At the rev-vdW-DF2 level, the AbC AbC-stacked ZrSSe/PtSe2 heterobilayer with ZrSSe on top, ordered S-Zr-Se from the bottom (sites lettered from the bottom, anions in capitals, strained to a common lattice) (remark: not checked against measurements; sensitive to the choice of valence shells) shows a spacing of the atomic planes bounding the van der Waals gap of 2.875 Å. According to r2SCAN+rVV10//rev-vdW-DF2, the dissociation of adsorbed SiH3N(CH3)2 into adsorbed N(CH3)2 and SiH3 on mixed Co/Si-terminated CoSi(100) precovered with 20.5 cobalt atoms per nm² (1.17 nm² cell) (remark: the same calculation in rev-vdW-DF2 missed its lab check on clean surfaces' barriers; the energy of spin polarization is rev-vdW-DF2's; only an estimate, as no saddle converged; the slab's lower magnetic state isn't used; a reactant or product has no intact minimum) has a transition-state energy relative to the gas-phase reactant of -2.42 eV. At the r²SCAN level, H_O (one H on an O site) in amorphous In-Mg-Zn oxide with In:Mg:Zn = 3:1:2 (charge 0, with H bonded to Zn at 1.61 Å, Zn at 1.89 Å, Mg at 2.21 Å, and 2.33 Å from the nearest O) (remark: a learned potential made the glass) shows a H Bader charge of -0.51 e. At the GGA-PBEsol level, Li-P codoped zincblende AlN with 12.5% and 12.5% of the cations replaced, respectively (stress-free, one quasi-random Al36Li6P6N48 cell) (remark: not checked against measurements) shows a ΔE vs. wurtzite (B4) of -86.3 meV per formula unit. According to r2SCAN with HSE06 band edges + a polaron self-interaction correction, Er on B's site in BN [F-43m] (remark: not converged with the cell's size; the host's gap may be too narrow; 4f levels left out) has a charge-state transition level (+/0) referenced to the VBM of 0.59 eV and a charge-state transition level (+/0) under the CBM of 5.20 eV. According to rev-vdW-DF2, the reaction SiH3N(CH3)2* → SiH2N(CH3)2* + H* on Si-terminated C54-TiSi2(111) precovered with 10.3 Cl per nm² (1.36 nm² cell) (remark: this method missed its lab check on clean surfaces' barriers; the layer has a lower arrangement that the search missed; the surface itself rearranges; counts from the reactant's rearranged layer; the top may be too high, as its layer is in a higher form than the reactant's; may include a further rebuilding of the surface; it binds differently on the clean surface) has a change in transition-state energy from the clean surface, with both energies relative to the gas of 1.95 eV. At the r2SCAN+rVV10 level, a Sb atom (bonded to 3 N, and to 2 Cu of the surface) of intact adsorbed Sb(NMe2)3 on bare Cu(111) (coverage 1.14 per nm²) shows a shortest Sb–N bond of 2.04 Å, a Sb-N bond length (max) of 2.36 Å, a minimum adsorbate–substrate bond length d(Sb–Cu) of 2.56 Å, a longest Sb–Cu(surf) bond length of 2.63 Å and a height along the surface normal, measured from the adsorbate-free slab's topmost heavy atom of 2.2 Å. According to PBEsol on r2SCAN geometries, an extra Ir atom in amorphous SiOₓ with x = 1.75 (charge +1, Fermi level at mid-gap, mean over cells' lowest sites) (remark: not checked against measurements; the glass is a bond-switching model) has an incorporation energy with respect to bulk Ir of 3.30 eV and a solution energy with a gas-phase Ir atom as reference of -5.07 eV. According to LAK on r2SCAN geometries, a Zn atom (bonded to 4 O; 3.02 Å from the defect) at an O vacancy with one H 2.1 Å away (charge -1; as H on metal; the missing O was bonded to 2 Ga and 1 Zn; the metals nearest to the vacant site are Ga at 1.4 Å, Ga at 1.4 Å, Zn at 1.9 Å, Ga at 3.8 Å and In at 3.8 Å) in low-density a-InGaZnO4 (ρ = 5.24 g/cm³) (remark: such values missed their lab check; a learned potential made the glass; metals trap two of the electrons, and in HSE06 such forms are almost never as stable as charge +1; the sign means little, as η is near 1) has a ⁶⁷Zn quadrupolar coupling constant C_Q of 24.3 MHz. According to CCSD(T)//ωB97X-D3(BJ), the gas-phase dissociative electron attachment e⁻ + AcOtBu → CH3C(O)OC(CH3)2⁻ + CH3 (parent molecule: tert-butyl acetate) (remark: not checked against measurements) has a thermodynamic threshold (T = 0 K) of 3.20 eV. At the harmonic transition-state theory on optB88-vdW//rev-vdW-DF2 level, bond scission in (CH3)2NNH2* to give N(CH3)2* and NH2* on Ru(0001) with a pre-existing NH adlayer of density 9.8 nm⁻² (1.02 nm² cell) (remark: the same calculation in rev-vdW-DF2 missed its lab check on clean surfaces' barriers; the layer rearranges into a higher form than its reference, and a lower one may exist; may be too fast, as any rise to the separated fragments isn't counted) shows a base-10 logarithm of the forward reaction rate constant in s⁻¹ at 200 °C of 4.1, a base-10 logarithm of the forward reaction rate constant in s⁻¹ at 300 °C of 5.2 and a base-10 logarithm of the forward reaction rate constant in s⁻¹ at 400 °C of 6.1. According to r2SCAN+rVV10, an unsupported (0001) nanosheet of 7 cation layers taken from the wurtzite polymorph of AlN (P6_3mc) (2×2 cell, with 3 × (OH⁻ added on the positive face and H⁺ added on the negative face), doped with 1 Lu for Al per 33 Å² cell, dopants in the outermost cation layer at the polarization's negative face) (remark: not checked against measurements) has a dopant-induced mean bond-vector change of cation layer 7 (layers counted from the polarization's positive face) of 0.19 Å. According to r²SCAN, AlN [F-43m] (in shear on (111) along [1-10], other stresses relaxed) has a minimum eigenvalue of the acoustic tensor at 28% shear strain of 10.0 GPa. According to r2SCAN on HSE06 geometries, the Ti-N pair (Ti_Hf–N_O) in hafnon (HfSiO4) (charge 0, spin 1/2, about Cs symmetry, nucleus: N with 1 Si at 1.73 Å, 1 Ti at 2.06 Å and 1 Hf at 2.31 Å, part of the defect and with the most spin) has a ¹⁴N NQCC of 5.53 MHz and a Voronoi atomic spin population ρ of 0.855 electrons. According to LAK on r2SCAN geometries, a Zn atom (bonded to 4 O at 1.92 to 2.05 Å) in amorphous Ga-Zn oxide (Ga:Zn = 1:1) (defect-free, quenched sample 6) (remark: such values missed their lab check; a learned potential made the glass) has a ⁶⁷Zn quadrupolar coupling constant C_Q of 13.9 MHz. According to one-shot HSE06 on r2SCAN+rVV10 orbitals and geometries, a freestanding (001)-oriented ZrO2 thin film 6 cation layers thick, cut from the ferroelectric orthorhombic Pca2_1 phase (polar axis c, 1×2 cell, with 2 × (OH⁻ added on the positive face and H⁺ added on the negative face), doped with 1 Sn for Zr per 53 Å² cell, dopants in the outermost cation layer at the polarization's positive face) (remark: the same calculation in r2SCAN+rVV10 missed its lab check) has a segregation energy from the film's middle (negative if favorable) of -0.487 eV per Sn. At the r2SCAN with a full core hole level, an O atom (neighbours Ga at 1.87 Å (which has 4 O), Ga at 1.93 Å (4 O), Ga at 1.94 Å (5 O); 2.69 Å from the defect) at an O vacancy (charge +2; the missing O was bonded to 1 In, 2 Ga and 1 Zn; nearest metals Zn at 2.2 Å, Ga at 2.3 Å, Ga at 2.3 Å, In at 2.5 Å and Ga at 3.3 Å) in amorphous indium gallium zinc oxide with an atomic ratio of In:Ga:Zn = 2:3:1 (1 eV broadening, energy scale calibrated to ZnO's measured peak) (remark: not checked against measurements; a learned potential made the glass; includes a lasting rearrangement of the glass) shows an O K-edge σ_abs at peak 1 of 2 of 1.28 Mb and an O K-edge XAS intensity at the top of peak 2 of 2 (as a cross section) of 1.02 Mb. According to BEEF-vdW on rev-vdW-DF2 geometries, an ordered monolayer of the phosphonic acid C4H11O3P (R-PO(OH)2 → RPO3* + H2, R = butyl) on bare NiAl(110) (remark: this kind of calculation missed its lab check; at one density or more, the molecules pull a cation off the surface, and may etch it) has a grafting density that minimizes the energy per molecule (candidates 3.46 and 4.33) of 3.46 molecules/nm². According to HSE, a Mn dopant on a Sc site (Mn_Sc) in monoclinic ScAl7N8 [Cm] (an ordered alloy) (remark: this method missed its lab check on levels) has a PL FWHM (300 K, electron capture, initial charge 0) of 0.66 eV. According to PBE0-D3(BJ)/SMD//B3LYP-D4, the aqueous cleavage of the Si-O bond of Si(OH)3-OTi(OH)3 (a cluster model of a silicate of Ti) by OH⁻ (3 further explicit waters, etchant at 1 mol/L, associative path) (remark: this method missed its lab check; the change with temperature is unreliable; the metal has fewer neighbors than in many solids, so may react far more easily than its film; the metal may hold too few waters; forms with a further bridge, which can be much lower, were left out) has a log10 of the per-bond transition state theory rate in s⁻¹ at 80 °C in 1 M etchant of 2.4. According to optB88-vdW on rev-vdW-DF2 geometries, an ordered monolayer of the carboxylic acid C12H24O3 (R-COOH → RCOO* + ½ H2, R = 11-hydroxyundecyl) on bare RuAl(110) surface (3.99 molecules per nm², 1 per cell) (remark: this kind of calculation missed its lab check; r2SCAN+rVV10's magnetism here may be an artefact; such changes were mostly too negative; noisy by about 0.05 eV) has a ΔΦ of -1.03 eV. According to PBE0-D3(BJ)//ωB97X-D3(BJ), the gas-phase protolysis Sc(Me-amd)Cp2 + HI → Sc(Me-amd)CpI + CpH (Me-amd: N,N'-dimethylacetamidinate) (remark: the same calculation in ωB97M-V missed its lab check on transition metals' reaction enthalpies) has a 298 K reaction enthalpy of -29.6 kJ/mol. At the HSE06-D3(BJ)//r2SCAN+rVV10 with a CCSD(T) cluster correction level, the etch step (*Ge)(*Si)Ge(OH)2 + H2O(g) → (*Ge)Ge(OH)3 + *SiH (H2O breaking the Ge-Si back bond; once the site has reacted with 1 H2O) on hydrogen-passivated Si0.5Ge0.5(100)-2×1 surface with a single H bonded to every dimer atom (at the Ge that starts bonded to O at 1.79, O at 1.80, Si at 2.40 and Ge at 2.44 Å, whose 2.40 Å bond breaks, 1.22 nm² cell) (remark: r2SCAN+rVV10 missed its lab check on barriers; one random arrangement of the alloy) shows a reaction barrier measured from the adsorbed initial state of 1.92 eV, a ΔE‡ measured from the separated reactants of 1.48 eV and a reverse barrier height of 1.44 eV. According to LAK on r2SCAN geometries, an In atom (bonded to 5 O at 2.09 to 2.20 Å) in amorphous oxide of In and Zn in the atomic ratio 5:1 (defect-free, quenched sample 3) (remark: such values missed their lab check, which had only other elements; a learned potential made the glass) has a C_Q (e²qQ/h) of ¹¹⁵In of 195 MHz. At the PBE0-D3(BJ)/SMD//B3LYP-D4 level, Si-Si bond cleavage in SiH2(SiH3)-SiH3 (a cluster model of silicon) by F⁻ in aqueous solution (6 further explicit waters, etchant at 1 mol/L, an alternative to the lowest path found, associative path) (remark: this method missed its lab check; rough, as a constrained structure stands in for a saddle) shows a maximum Gibbs energy rise from the reactants or any minimum to a later transition state at 25 °C of 111.5 kJ/mol. According to PBEsol on HSE06 geometries, the H-Y pair (H_i–Y_Hf) in HfZrO4 [Pc] (polar orthorhombic phase, Hf and Zr in alternate (001) planes, charge +1, spin 1/2, about C1 symmetry, nucleus: Zr with 7 O at 2.06 to 2.24 Å, 2.16 Å from the atom with the most spin) has an e²qQ/h (⁹¹Zr) of 31.3 MHz and a Voronoi atomic spin population ρ of -0.013 electrons. At the HSE06-D3(BJ)//r2SCAN+rVV10 with a ωB97M-V cluster correction level, the etch step (*Si)(*SiH)2SiI + I(g) → (*SiH)2SiI2 + *Si• (I• breaking the Si-Si back bond) on Si(110), with one H on each top Si atom (1.25 nm² cell) (remark: not checked against measurements; without the halogen atom's spin-orbit coupling) shows a binding energy of the reactant on the surface before reaction (negative if bound) of -0.40 eV and a reaction energy from the separated reactants to the product of -0.27 eV. According to rev-vdW-DF2//r2SCAN+rVV10, MoO2Cl2 on Ge(111) terminated by one H atom per surface Ge atom (coverage 0.80 per nm², intact) (remark: not checked against measurements) has an adsorption energy (negative if bound) of -0.29 eV. According to LDA on r2SCAN+rVV10 geometries, a freestanding (011)-oriented ZrO2 thin film 8 cation layers thick, cut from the ferroelectric orthorhombic Pca2_1 phase (polar axis c, 1×2 cell, with 1 × (F⁻ added on the positive face and O replaced by F on the negative face) per 76 Å² cell) (remark: not checked against measurements; includes the effect of the field from its faces' net charge; the bare film is only metastable; it may have no barrier to the lower form; only metastable) has a reaction energy per pair of surface charges added to the bare film, consuming HF and releasing H2O (negative = favorable) of -4.275 eV. According to DD-PBE0 on HSE06 geometries, the H-Ti pair (H_i–Ti_Hf) in polar orthorhombic HfO2 [Pca21] (charge 0, spin 1/2, about C1 symmetry, nucleus: O with 1 Ti at 2.09 Å and 3 Hf at 2.11 to 2.21 Å, 2.09 Å from the atom with the most spin) (remark: the electron may be partly the host's own) has a ¹⁷O A_iso of 2.44 MHz, a ¹⁷O anisotropic HFCC A_aniso (A∥ = A_iso + 2A_aniso) of -1.62 MHz, a ¹⁷O quadrupole coupling constant of -1.37 MHz and a Voronoi atomic spin population ρ of 0.007 electrons. According to LDA, t-phase Hf0.25Zr0.75O2 (P42/nmc) with 6.25% Mg (cation-site basis) and 3.12% compensating O vacancies (O-site basis) (stress-free, one quasi-random Zr23Hf7Mg2O62 cell) (remark: not checked against measurements) has a one third of the trace of the optical dielectric tensor of 5.32. According to ωB97M-V/SMD//B3LYP-D4 with no outer waters, the complex ion [Ru(NH3)2(H2O)4]⁴⁺ dissolved in water (octahedral, triplet) has a q_IAO(Ru) of 1.77 e, an average ammine ligand charge (IAO) of 0.45 e, a ⟨q_IAO⟩ of the H₂O ligands of 0.33 e, a most positive IAO partial charge among the hydrogen atoms of 0.482 e and an electron spin population at the ruthenium centre of 1.79.